Calculated properties

HSE06 on r2SCAN geometries gives the 24 Zn atoms in InGaZnO4 in a low-density amorphous state at 5.24 g/cm³ (defect-free, quenched sample 6) (remark: such values missed their lab check; a learned potential made the glass) a mean absolute ⁶⁷Zn quadrupolar coupling constant C_Q over all sites of 28.3 MHz, an average magnitude of C_Q(⁶⁷Zn) for the 3 Zn atoms bonded to 3 O of 51.5 MHz, an average magnitude of C_Q(⁶⁷Zn) for the 18 Zn atoms bonded to 4 O of 25.9 MHz and an average magnitude of C_Q(⁶⁷Zn) for the 3 Zn atoms bonded to 5 O of 18.8 MHz.
HSE06 on r2SCAN geometries predicts that the 24 Zn atoms in amorphous oxide with a metal composition of In:Ga:Zn = 3:1:2 (defect-free, quenched sample 4) (remark: such values missed their lab check; a learned potential made the glass) has a mean absolute ⁶⁷Zn quadrupolar coupling constant C_Q over all sites of 21.3 MHz, an average magnitude of C_Q(⁶⁷Zn) for the 18 Zn atoms bonded to 4 O of 21.7 MHz and an average magnitude of C_Q(⁶⁷Zn) for the 6 Zn atoms bonded to 5 O of 20.2 MHz.
r2SCAN with semicore states predicts that the 36 Zn atoms in amorphous oxide with a metal composition of In:Ga:Zn = 1:1:2 (defect-free, quenched sample 1) (remark: such values missed their lab check; a learned potential made the glass) has a mean absolute ⁶⁷Zn quadrupolar coupling constant C_Q over all sites of 23.6 MHz, an average magnitude of C_Q(⁶⁷Zn) for the 30 Zn atoms bonded to 4 O of 22.2 MHz and an average magnitude of C_Q(⁶⁷Zn) for the 4 Zn atoms bonded to 5 O of 20.5 MHz.
LAK on r2SCAN geometries predicts that the 12 Zn atoms in a-InZnO (In:Zn = 5:1) (defect-free, quenched sample 2) (remark: such values missed their lab check; a learned potential made the glass) has a mean absolute ⁶⁷Zn quadrupolar coupling constant C_Q over all sites of 19.4 MHz, an average magnitude of C_Q(⁶⁷Zn) for the 8 Zn atoms bonded to 4 O of 19.8 MHz and an average magnitude of C_Q(⁶⁷Zn) for the 4 Zn atoms bonded to 5 O of 18.6 MHz.
HSE06 on r2SCAN geometries predicts that the 24 Zn atoms in amorphous oxide with a metal composition of In:Ga:Zn = 4:2:3 (defect-free, quenched sample 1) (remark: such values missed their lab check; a learned potential made the glass) has a mean absolute ⁶⁷Zn quadrupolar coupling constant C_Q over all sites of 20.1 MHz, an average magnitude of C_Q(⁶⁷Zn) for the 18 Zn atoms bonded to 4 O of 20.1 MHz and an average magnitude of C_Q(⁶⁷Zn) for the 5 Zn atoms bonded to 5 O of 13.6 MHz.
r2SCAN with semicore states gives the 14 Zn atoms in amorphous In-Ga-Zn oxide (In:Ga:Zn = 2:2:1) (defect-free, quenched sample 5) (remark: such values missed their lab check; a learned potential made the glass) a mean absolute ⁶⁷Zn quadrupolar coupling constant C_Q over all sites of 18.1 MHz and an average magnitude of C_Q(⁶⁷Zn) for the 12 Zn atoms bonded to 4 O of 18.9 MHz.
r2SCAN with semicore states predicts that the 48 Zn atoms in amorphous oxide with a metal composition of In:Ga:Zn = 1:1:4 (defect-free, quenched sample 1) (remark: such values missed their lab check; a learned potential made the glass) has a mean absolute ⁶⁷Zn quadrupolar coupling constant C_Q over all sites of 19.6 MHz, an average magnitude of C_Q(⁶⁷Zn) for the 38 Zn atoms bonded to 4 O of 19.5 MHz and an average magnitude of C_Q(⁶⁷Zn) for the 9 Zn atoms bonded to 5 O of 16.8 MHz.
r2SCAN with semicore states gives the 24 Zn atoms in amorphous oxide with a metal composition of In:Ga:Zn = 1:3:2 (defect-free, quenched sample 3) (remark: such values missed their lab check; a learned potential made the glass) a mean absolute ⁶⁷Zn quadrupolar coupling constant C_Q over all sites of 23.1 MHz, an average magnitude of C_Q(⁶⁷Zn) for the 15 Zn atoms bonded to 4 O of 22.0 MHz and an average magnitude of C_Q(⁶⁷Zn) for the 7 Zn atoms bonded to 5 O of 17.8 MHz.
HSE06 on r2SCAN geometries gives the 12 Zn atoms in amorphous oxide with a metal composition of In:Ga:Zn = 4:1:1 (defect-free, quenched sample 1) (remark: such values missed their lab check; a learned potential made the glass) a mean absolute ⁶⁷Zn quadrupolar coupling constant C_Q over all sites of 23.1 MHz and an average magnitude of C_Q(⁶⁷Zn) for the 9 Zn atoms bonded to 4 O of 23.5 MHz.
HSE06 on r2SCAN geometries gives an amorphous oxide with a metal composition of In:Ga:Zn = 2:1:1 (defect-free) (remark: such values missed their lab check; a learned potential made the glass) a mean size of the quadrupole coupling C_Q of ⁶⁷Zn (highest of 7 quenched samples) of 26.8 MHz, a scatter (1σ) of the mean size of the quadrupole coupling C_Q of ⁶⁷Zn (over 7 quenched samples) of 2.4 MHz, a mean size of the quadrupole coupling C_Q of ⁷¹Ga (mean over 7 quenched samples) of 16.5 MHz, a mean size of the quadrupole coupling C_Q of ⁷¹Ga (lowest of 7 quenched samples) of 14.4 MHz, a mean size of the quadrupole coupling C_Q of ⁷¹Ga (highest of 7 quenched samples) of 17.8 MHz and a scatter (1σ) of the mean size of the quadrupole coupling C_Q of ⁷¹Ga (over 7 quenched samples) of 1.2 MHz.
r2SCAN gives an amorphous oxide with a metal composition of In:Ga:Zn = 5:1:6 (defect-free) (remark: such values missed their lab check; a learned potential made the glass) a mean size of the quadrupole coupling C_Q of ⁶⁷Zn (highest of 4 quenched samples) of 20.6 MHz, a scatter (1σ) of the mean size of the quadrupole coupling C_Q of ⁶⁷Zn (over 4 quenched samples) of 0.2 MHz, a mean size of the quadrupole coupling C_Q of ⁷¹Ga (mean over 4 quenched samples) of 17.6 MHz, a mean size of the quadrupole coupling C_Q of ⁷¹Ga (lowest of 4 quenched samples) of 15.9 MHz, a mean size of the quadrupole coupling C_Q of ⁷¹Ga (highest of 4 quenched samples) of 18.5 MHz and a scatter (1σ) of the mean size of the quadrupole coupling C_Q of ⁷¹Ga (over 4 quenched samples) of 1.2 MHz.
r2SCAN with semicore states gives the 18 Zn atoms in amorphous In-Ga-Zn oxide (In:Ga:Zn = 1:2:1) (defect-free, quenched sample 2) (remark: such values missed their lab check; a learned potential made the glass) a mean absolute ⁶⁷Zn quadrupolar coupling constant C_Q over all sites of 22.3 MHz, an average magnitude of C_Q(⁶⁷Zn) for the 11 Zn atoms bonded to 4 O of 20.8 MHz and an average magnitude of C_Q(⁶⁷Zn) for the 7 Zn atoms bonded to 5 O of 24.8 MHz.
r2SCAN with semicore states gives the 6 Zn atoms in amorphous oxide with a metal composition of In:Ga:Zn = 10:1:1 (defect-free, quenched sample 1) (remark: such values missed their lab check; a learned potential made the glass) a mean absolute ⁶⁷Zn quadrupolar coupling constant C_Q over all sites of 26.8 MHz and an average magnitude of C_Q(⁶⁷Zn) for the 4 Zn atoms bonded to 4 O of 30.4 MHz.
LAK on r2SCAN geometries gives the 42 Zn atoms in amorphous oxide with a metal composition of In:Ga:Zn = 1:3:6 (defect-free, quenched sample 3) (remark: such values missed their lab check; a learned potential made the glass) a mean absolute ⁶⁷Zn quadrupolar coupling constant C_Q over all sites of 25.0 MHz, an average magnitude of C_Q(⁶⁷Zn) for the 36 Zn atoms bonded to 4 O of 22.7 MHz and an average magnitude of C_Q(⁶⁷Zn) for the 4 Zn atoms bonded to 5 O of 28.8 MHz.